{"compound": "α-quartz SiO2", "space_group": "P3221", "system": "C on Si's site next to interstitial H, charge -1, atom: C with 1 H at 1.09 Å and 3 O at 1.40 to 1.41 Å, part of the defect", "method": "r2SCAN ΔSCF", "remark": "such values missed their lab check", "core-level C 1s binding-energy shift (relative to C on Si's site at charge 0) [eV]": -3.92, "initial-state part of the C 1s shift (relative to C on Si's site at charge 0) [eV]": -3.92, "final-state (screening) part of the C 1s shift (relative to C on Si's site at charge 0) [eV]": 0.00}